DFT results

Task: estimate the r2SCAN result for vacancy-assisted Fe migration in Ta (space group Im-3m) (substitutional on the Ta site, paired with V_Ta).
Answer: q<sub>Bader</sub>(Fe) at the transition state -0.35 e, Fe magnetic moment at the saddle point 2.60 μB, defect relaxation volume in the saddle-point configuration -11.3 Å^3 and shortest Fe–Ta separation in the transition-state geometry 2.72 Å

Task: estimate the r2SCAN result for an Fe atom inserted into amorphous Al<sub>2</sub>O<sub>3</sub> (defect charge +1, energetically preferred site of each cell, arithmetic mean over cells) (remark: a learned potential made the glass).
Answer: net atomic charge of Fe from Bader analysis 0.79 e and total magnetisation 3 μB

Task: estimate the r2SCAN result for Fe interstitial migration in TiTaN<sub>2</sub> (space group I4<sub>1</sub>/amd) (ordered phase of the alloy).
Answer: q<sub>Bader</sub>(Fe) at the transition state 0.03 e, Fe magnetic moment at the saddle point 0 μB, defect relaxation volume in the saddle-point configuration 16.9 Å^3, shortest Fe–N separation in the transition-state geometry 1.83 Å, shortest Fe–Ti separation in the transition-state geometry 1.85 Å and shortest Fe–Ta separation in the transition-state geometry 2.29 Å

Task: estimate the r2SCAN result for an additional Fe atom in carbon-doped oxide (SiCOH) with one methyl per Si atom (defect charge 0, energetically preferred site of each cell, arithmetic mean over cells) (remark: the glass is a bond-switching model).
Answer: net atomic charge of Fe from Bader analysis 1.05 e and total magnetisation 4 μB

Q: What does r2SCAN give for Fe incorporated on the Si sublattice (Fe<sub>Si</sub>) in RuSi (space group Pm-3m)?
A: The q<sub>Bader</sub>(Fe) is 0.71 e, the magnetic moment on the Fe atom is 3.26 μB, the Ω<sub>rel</sub> is 0.6 Å^3, the closest Fe-Ru contact is 2.57 Å and the closest Fe-Si contact is 2.88 Å.

Task: estimate the r2SCAN result for vacancy-assisted Fe migration in IrO<sub>2</sub> (space group P4<sub>2</sub>/mnm) (substitutional on the Ir site, paired with V_Ir).
Answer: q<sub>Bader</sub>(Fe) at the transition state 1.64 e, Fe magnetic moment at the saddle point 1.36 μB, defect relaxation volume in the saddle-point configuration -1.7 Å^3 and shortest Fe–O separation in the transition-state geometry 1.81 Å

Q: What does r2SCAN give for an interstitial Fe in OSG (SiCOH) (a quarter of bridging linkages CH<sub>2</sub>) (defect charge +2, energetically preferred site of each cell, arithmetic mean over cells) (remark: the glass is a bond-switching model)?
A: The net atomic charge of Fe from Bader analysis is 1.46 e and the total magnetisation is 4 μB.